Computed values

Boltzmann equation in the hybrid HSE06 predicts that monoclinic Rb2SiS3 (C2/m) has a coherence (tunnelling) conductivity normalised to total κ_L at room temperature (HSE06 + BTE) of 28.17 %, a highest-to-lowest directional ratio of lattice thermal conductivity κ_l at room temperature obtained by solving the BTE with HSE06 of 1.27, a smallest principal value of the lattice thermal conductivity tensor at room temperature (HSE06) of 0.419 W/m-K, a mode-averaged relative phonon linewidth ⟨Γ/ω⟩ (HSE06 + BTE, 300 K) of 7.47 % and an average lattice thermal conductivity at room temperature from the Boltzmann transport equation (HSE06) of 0.49 W/m-K. r²SCAN+rVV10 predicts that rhombohedral MgCdPo2 (R3m) has a bulk modulus B_0 of 35 GPa. HSE06 predicts that tetragonal Ag2GaAlSe4 (I-4) has an enthalpy of formation of -0.67 eV/atom. r²SCAN+U, with HSE06's ε∞ gives manganese aluminate spinel (Fd-3m) a low-frequency dielectric constant of 8.8. r²SCAN gives hexagonal MoRu3 (P6_3/mmc) a shear modulus of elasticity of 175 GPa and a Young's modulus of elasticity of 445 GPa. r²SCAN gives tetragonal Tl2CdSnTe4 (I-42m) a shear modulus of elasticity of 12 GPa and a Young's modulus of elasticity of 31 GPa. r²SCAN predicts that tetragonal Hf2Si (dihafnium silicide) (I4/mcm) has a total magnetic moment per atom of 0.00 μB per atom. r²SCAN predicts that monoclinic HfTi4N4 (C2/m) has a phonon-limited resistivity at room temperature along the most conductive direction (r2SCAN) of 51.26 μΩ cm, a ratio of the largest to the smallest principal resistivity calculated with r2SCAN of 1.55, a r2SCAN electron-phonon resistivity at 77 K in the Ziman approximation of 4.76 μΩ cm, a r2SCAN relative temperature coefficient of the electron-phonon resistivity, d(ln ρ)/dT, at room temperature of 0.440 % per K, an electron transport lifetime τ_tr at room temperature (Drude model, r2SCAN) of 7.1 fs and a plasma energy ħω_p (r2SCAN) of 3.44 eV.